Computed values

According to r²SCAN+rVV10, amorphous Se0.61S0.31Ge0.08 (remark: a learned potential made the glass) has a specific heat capacity in the harmonic approximation at 100 K of 0.251 J/g·K, a specific heat capacity in the harmonic approximation at 150 K of 0.304 J/g·K, a specific heat capacity in the harmonic approximation at 200 K of 0.333 J/g·K, a specific heat capacity in the harmonic approximation at 250 K of 0.351 J/g·K, a specific heat capacity in the harmonic approximation at 300 K of 0.361 J/g·K and a specific heat capacity in the harmonic approximation at 400 K of 0.373 J/g·K. According to r2SCAN, amorphous Ti60Ca40 (remark: a learned potential made the glass; the alloy has partly unmixed) has a specific heat capacity in the harmonic approximation at 500 K of 0.546 J/g·K and a specific heat capacity in the harmonic approximation at 600 K of 0.549 J/g·K. According to HSE06, the point defect Ge_Si in amorphous O-Zr-Si (16.7 at.% Zr and 16.7 at.% Si, balance O) (remark: this method failed its lab check; a learned potential made the glass) has a std. dev. of the 0/-1 charge transition level (above VBM, over sites) of 0.20 eV, a std. dev. of the -1/-2 charge transition level (above VBM, over sites) of 0.35 eV and a std. dev. of the 0/-2 charge transition level (above VBM, over sites) of 0.24 eV. According to r²SCAN+rVV10, amorphous Al0.48Zr0.31La0.21O1.66 (remark: a learned potential made the glass) has a specific heat capacity in the harmonic approximation at 500 K of 0.596 J/g·K and a specific heat capacity in the harmonic approximation at 600 K of 0.620 J/g·K. At the r²SCAN+rVV10 level, amorphous Hf0.48Y0.26Al0.2Zr0.06O1.77 (remark: a learned potential made the glass) shows a specific heat capacity in the harmonic approximation at 100 K of 0.141 J/g·K, a specific heat capacity in the harmonic approximation at 150 K of 0.215 J/g·K, a specific heat capacity in the harmonic approximation at 200 K of 0.273 J/g·K, a specific heat capacity in the harmonic approximation at 250 K of 0.317 J/g·K, a specific heat capacity in the harmonic approximation at 300 K of 0.350 J/g·K and a specific heat capacity in the harmonic approximation at 400 K of 0.391 J/g·K. According to r²SCAN+rVV10, amorphous Ta46Ti38Ge16 oxide (remark: a learned potential made the glass; this method failed its lab check; its conductivities tend to be low) has a vibrational thermal conductivity at 100 K in the Allen–Feldman model of 0.371 W/(m K), a vibrational thermal conductivity at 150 K in the Allen–Feldman model of 0.513 W/(m K), a vibrational thermal conductivity at 200 K in the Allen–Feldman model of 0.616 W/(m K), a vibrational thermal conductivity at 250 K in the Allen–Feldman model of 0.694 W/(m K), a vibrational thermal conductivity at 400 K in the Allen–Feldman model of 0.829 W/(m K) and a vibrational thermal conductivity at 500 K in the Allen–Feldman model of 0.875 W/(m K). At the r2SCAN level, amorphous W-B-Ti (40 at.% B and 10 at.% Ti, balance W) (remark: a learned potential made the glass) shows a specific heat capacity in the harmonic approximation at 500 K of 0.224 J/g·K and a specific heat capacity in the harmonic approximation at 600 K of 0.231 J/g·K. According to r²SCAN with HSE06's shift, amorphous In0.68Mg0.18Al0.14O1.41 (remark: a learned potential made the glass) has a refractive index at 633 nm of 1.999. At the r²SCAN+rVV10 level, amorphous silicon barium yttrium oxynitride (Si0.73Ba0.21Y0.06O0.542N0.812) (remark: a learned potential made the glass) shows a specific heat capacity in the harmonic approximation at 500 K of 0.636 J/g·K and a specific heat capacity in the harmonic approximation at 600 K of 0.673 J/g·K. According to HSE06, electrons trapped by the film itself in amorphous O-Al-Mg (28.6 at.% Al and 14.3 at.% Mg, balance O) (mean across sites) (remark: this method missed its lab check; a learned potential made the glass) has a -1 → 0 charge transition level above the valence band top, atoms fixed in the relaxed structure of charge state -1 of 3.57 eV, an unrelaxed charge transition level, energy below E_CBM, -1 → 0 in the -1 geometry of 1.61 eV, a -2 → -1 charge transition level above the valence band top, atoms fixed in the relaxed structure of charge state -2 of 2.86 eV and an unrelaxed charge transition level, energy below E_CBM, -2 → -1 in the -2 geometry of 2.32 eV. According to r²SCAN+rVV10, amorphous Se0.61Ge0.26S0.13 (remark: a learned potential made the glass) has an electronic dielectric constant εel of 5.84 and a total static dielectric constant of 7.93. At the r²SCAN with HSE06's shift level, amorphous Zr65Al35 oxynitride with 40% N (remark: a learned potential made the glass) shows a theoretical Tauc gap of 3.549 eV and a refractive index at 633 nm of 2.327. At the r2SCAN level, amorphous Ni0.65Zn0.35 (remark: a learned potential made the glass; some cells are partly ordered) shows a specific heat capacity in the harmonic approximation at 100 K of 0.243 J/g·K, a specific heat capacity in the harmonic approximation at 150 K of 0.315 J/g·K, a specific heat capacity in the harmonic approximation at 200 K of 0.351 J/g·K, a specific heat capacity in the harmonic approximation at 250 K of 0.370 J/g·K, a specific heat capacity in the harmonic approximation at 300 K of 0.381 J/g·K and a specific heat capacity in the harmonic approximation at 400 K of 0.393 J/g·K. At the r²SCAN+rVV10 level, amorphous Si65Na30B5 oxide (remark: a learned potential made the glass; this method failed its lab check; its conductivities tend to be low) shows a vibrational thermal conductivity at 600 K in the Allen–Feldman model of 0.972 W/(m K). According to r2SCAN, amorphous Se0.4Ge0.39Ga0.21 (remark: a learned potential made the glass) has a static relative permittivity εr of 18.997. According to HSE06, the point defect Sc_La in amorphous O-La (40 at.% La, balance O) (remark: this method failed its lab check; a learned potential made the glass; the carrier often lies away from the defect) has a std. dev. of the 0/-1 charge transition level (above VBM, over sites) of 0.19 eV.